{"compound": "PbTa2", "space_group": "Cmcm", "method": "PBEsol", "electronic density of states near the Fermi level (within about 0.2 eV) [states/eV per atom]": 0.549, "VRH shear modulus G [GPa]": 73.23, "Young's modulus (Voigt–Reuss–Hill average) [GPa]": 191.5, "VRH Poisson's ratio": 0.307, "longitudinal wave velocity of the polycrystalline aggregate [km/s]": 4.014, "isotropic aggregate VS [km/s]": 2.117}
{"compound": "Ta2WSiC4", "space_group": "P3m1", "method": "HSE06", "mean atomic volume [Å3/atom]": 12.7}
{"compound": "ScSBr", "space_group": "C2/m", "method": "r2SCAN+rVV10", "heat of formation [eV/atom]": -2.11}
{"compound": "BaLu2O4", "space_group": "Fd-3m", "method": "PBEsol", "heat of formation [eV/atom]": -3.32}
{"compound": "NbIrGe", "space_group": "P-6m2", "method": "optB88-vdW", "remark": "without LO-TO splitting", "highest phonon wavenumber at q = 0 (without LO–TO splitting) [cm-1]": 244}
{"compound": "SnGe", "space_group": "P3m1", "system": "at p = 3 GPa", "method": "r²SCAN", "mean atomic volume [Å3/atom]": 27.6}
{"compound": "CuKO", "space_group": "I4/mmm", "system": "+1.5% (001) biaxial strain", "method": "SevenNet-l3i5 (machine-learned potential)", "lowest zone-centre optic mode frequency (negative when imaginary) [cm-1]": 57.93}
{"compound": "SnLi2O3", "space_group": "Cmmm", "method": "WC", "remark": "doubtful", "mh* (harmonic average over directions) [mₑ]": 1.411}
{"compound": "PbSrF6", "space_group": "R-3", "method": "DD-PBE0", "calculated bandgap [eV]": 7.27}
{"compound": "VSnAsO6", "space_group": "P312", "method": "BLYP", "remark": "not the ground state", "magnetic moment [μ_B/atom]": 0.21}
{"compound": "TaCrC", "space_group": "P3m1", "system": "+0.75% biaxial strain in the (11-20) plane", "method": "r²SCAN", "mean atomic volume [Å3/atom]": 11.9}
{"compound": "PtMgO3", "space_group": "R3c", "method": "MACE-MPA-0 (machine-learned potential)", "bulk modulus K [GPa]": 176}
{"compound": "Li2NaO9", "space_group": "Imm2", "method": "SevenNet-0 (machine-learned potential)", "remark": "doubtful: it relaxed to a cell whose proportions differ from the given one's by over 8%", "ΘD (elastic) [K]": 303.6}
{"compound": "PbSi2Ge3", "space_group": "P3m1", "method": "r²SCAN", "electronic density of states near the Fermi level (within about 0.4 eV) [states/eV per atom]": 0.179}
{"compound": "SrPt3Al2", "space_group": "P6/mmm", "method": "PBEsol", "remark": "doubtful", "intraband plasma frequency ωp (E ∥ ab) [eV]": 3.189}
{"compound": "ZnCoSi", "space_group": "P21/m", "method": "PBEsol", "longitudinal wave velocity of the polycrystalline aggregate [km/s]": 5.992, "isotropic aggregate VS [km/s]": 3.311, "ΘD (elastic) [K]": 463.6}